Crystal	Space group	System	Method	Remark	Result
reaction Rh(EtCp)(CO)2* → Rh(EtCp)(CO)* + CO* on Rh(111) precovered with 10.2 H per nm²	-	1.57 nm² surface supercell	RPBE//rev-vdW-DF2	-	activation energy from the adsorbed reactant 0.08 eV; saddle-point energy with respect to the gaseous reactant -1.01 eV; TS energy shift, covered minus clean surface, gas-referenced 0.24 eV
monoclinic HfO<sub>2</sub>(001) sandwiched between Ti<sub>3</sub>AlC(001) electrodes	-	added Mg atom (bonded to 4 O at 1.95 to 2.04 Å; 2.9 Å into the monoclinic HfO2(001) from the electrode's outer plane) at Mg on Hf's site (2.9 Å into the monoclinic HfO2(001) from the electrode's outer plane) in a stack	DFT-r2SCAN	one small model of the interface; the stack's own moments are left out	ground-state QTAIM charge of Mg 1.76 e; screening charge (electrons gained) on the core-hole atom in bands within roughly 1 eV of E<sub>F</sub> 0.03
bixbyite indium oxide	Ia-3	N<sub>O</sub>-Mo<sub>In</sub> complex, charge +2, C1 symmetry, local vibrational mode: the 3rd highest of 4 found about its light atoms, mostly of atoms other than the defect's N, in a phonon gap	DFT-r2SCAN	-	squared amplitude of the normalised mass-weighted eigenvector on one O atom at a distance of 2.73 Å from the defect N 0.14; squared amplitude of the normalized mass-weighted eigenvector on a Mo atom 1.75 Å from the defect N 0.14; fraction of the mode's kinetic energy on a nearby O atom 0.13; fraction of the mode's kinetic energy localized on the defect's N atom 0.05; squared amplitude of the normalised mass-weighted eigenvector on one O atom at a distance of 2.64 Å from the defect N 0.05
KTaO<sub>3</sub> (potassium tantalate)	Pm-3m	(100) face, cubic perovskite structure, 16.0 Å slab, relaxed in the 1×1 cell, cut between atomic planes 2.00 Å apart, with K and O outermost on one side and Ta and O on the other, on the side cut with K and O outermost, for the outermost K atom	DFT-r2SCAN	may depend on the slab's thickness	out-of-plane displacement Δz from the bulk site (positive outward) 0.16 Å; displacement parallel to the surface from the ideal bulk site 0.00 Å; Bader effective charge Q 0.86 e; shortest K-O interatomic distance 2.827 Å
reaction of BCl(CH<sub>3</sub>)<sub>2</sub> with HCl to form BCl<sub>2</sub>CH<sub>3</sub> and CH<sub>4</sub> in the gas phase	-	-	ωB97X-D3(BJ)	-	entropy of the singlet transition state relative to the separated reactants at 298 K and 1 bar -155.1 J/(mol K); ΔE<sub>ZPE</sub> (singlet TS minus separated reactants) 4.3 kJ mol⁻¹
adsorbed cyclo[CH(SiCl<sub>2</sub>)CHCHCHCH] on tetragonal MoSi<sub>2</sub>(110) with Mo/Si termination	-	-	r2SCAN+rVV10//rev-vdW-DF2	the same calculation in rev-vdW-DF2 missed its lab check	energy of formation from HCl(g), SiH<sub>4</sub>(g), CH<sub>4</sub>(g) and H<sub>2</sub>(g) 2.28 eV
dissociation of adsorbed CH<sub>3</sub>CH<sub>2</sub>OH into adsorbed CH<sub>2</sub>CH<sub>2</sub>OH and H on (CH<sub>3</sub>)<sub>3</sub>CN-precovered Mo(110) (2.9 (CH<sub>3</sub>)<sub>3</sub>CN per nm²)	-	1.75 nm² surface supercell	harmonic transition-state theory on RPBE//rev-vdW-DF2	-	base-10 logarithm of the per-site reverse rate constant in s⁻¹ at 300 °C and unit coverages 4.4; log10 of the unblocked reaction probability per gas-surface encounter at 300 °C (no blocking by the layer) -21.3
β-silicon nitride	-	Re<sub>Si</sub> defect, charge 0, spin 1/2, about Cs symmetry, nucleus: Si with 4 N at 1.72 to 1.73 Å, 5.28 Å from the atom with the most spin, mean of 2 alike	DFT-HSE06	the isotropic part lacks core polarization	isotropic ²⁹Si hyperfine parameter A<sub>iso</sub> -2.51 MHz; b(²⁹Si) (A∥ = a + 2b) -0.29 MHz